Computed values

Within DD-r2SCAN, Re on Si's site in α-quartz SiO2 (space group P3221) (net spin 2 μB at charge +1 and 1 μB at charge 0) (remark: such barriers missed their lab check, and real ones can be far lower) is found to have a Marcus capture barrier (electron capture at charge +1) of 2.17 eV.
Within HSE, the point defect Fe_Hf in m-HfO2 (spin magnetic moments of 6 and 5 μB in charge states +2 and +1, respectively) (remark: the same atoms are lower as another defect; the spin is unsure; the host also self-traps holes; from an extrapolated curve; such barriers missed their lab check, and real ones can be far lower) is found to have a Marcus capture barrier (hole capture at charge +1) of 0.14 eV.
The point defect Ga_Al in sapphire (Al2O3) (spin magnetic moments of 1 and 0 μB in charge states +1 and 0, respectively) was studied in HISS (remark: from an extrapolated curve; such barriers missed their lab check, and real ones can be far lower), where its Marcus capture barrier (hole capture at charge 0) equals 0.15 eV.
The Sb_Si-N_i associate in Si (spin magnetic moments of 1 and 0 μB in charge states +1 and 0, respectively) was studied in HSE (remark: other motions may carry the capture; such barriers missed their lab check, and real ones can be far lower), where its Marcus capture barrier (electron capture at charge +1) equals 0.05 eV.
The point defect Ni_Ga in GaN (spin magnetic moments of 3 and 2 μB in charge states 0 and -1, respectively) was studied in r²SCAN (remark: such barriers missed their lab check, and real ones can be far lower), where its Marcus capture barrier (electron capture at charge 0) equals 0.09 eV, its classical capture barrier from the configuration-coordinate curves (hole capture at charge -1) equals 0.71 eV and its Marcus capture barrier (hole capture at charge -1) equals 0.61 eV.
Within r²SCAN, the point defect V_N in β-N4Si3 (nitrogen site having 3 silicon neighbours, mean distance 1.73 Å, excess of spin-up over spin-down worth 0 μB at charge +3 and 1 μB at charge +2) (remark: one charge is never the lowest (negative U); the carrier changes its orbital on the way; such barriers missed their lab check, and real ones can be far lower) is found to have a Marcus capture barrier (electron capture at charge +3) of 1.18 eV, a classical capture barrier from the configuration-coordinate curves (hole capture at charge +2) of 0.33 eV and a Marcus capture barrier (hole capture at charge +2) of 0.31 eV.
Interstitial Ga in beta-Ga2O3 (space group C2/m) (net spin 1 μB at charge +2 and 0 μB at charge +1) was studied in r²SCAN (remark: one charge is never the lowest (negative U); the host also self-traps holes; from an extrapolated curve; such barriers missed their lab check, and real ones can be far lower), where its Marcus capture barrier (hole capture at charge +1) equals 0.82 eV.
Within HISS, the point defect Pt_i in 4H-CSi (spin magnetic moments of 0 and 1 μB in charge states +2 and +1, respectively) (remark: other motions may carry the capture; such barriers missed their lab check, and real ones can be far lower) is found to have a Marcus capture barrier (electron capture at charge +2) of 1.92 eV.
Within r²SCAN, the point defect Mn_Ga in GaInO4Zn (space group P2/m, #10) (ordered-cation model, N↑ − N↓ equivalent to 3 μB at q = +1 and 4 μB at q = 0) (remark: from an extrapolated curve; such barriers missed their lab check, and real ones can be far lower) is found to have a Marcus capture barrier (electron capture at charge +1) of 0.00 eV, a classical capture barrier from the configuration-coordinate curves (hole capture at charge 0) of 0.02 eV and a Marcus capture barrier (hole capture at charge 0) of 0.03 eV.
The V_Ge-H_i associate in Ge (spin magnetic moments of 1 and 0 μB in charge states -2 and -3, respectively) was studied in DD-r2SCAN (remark: less sure for a partly filled level; such barriers missed their lab check, and real ones can be far lower), where its Marcus capture barrier (electron capture at charge -2) equals 0.02 eV and its Marcus capture barrier (hole capture at charge -3) equals 1.46 eV.
The point defect Co_B in cubic AsB (space group F-43m, #216) (spin magnetic moments of 2 and 3 μB in charge states 0 and -1, respectively) was studied in HSE (remark: such barriers missed their lab check, and real ones can be far lower), where its Marcus capture barrier (hole capture at charge -1) equals 0.21 eV.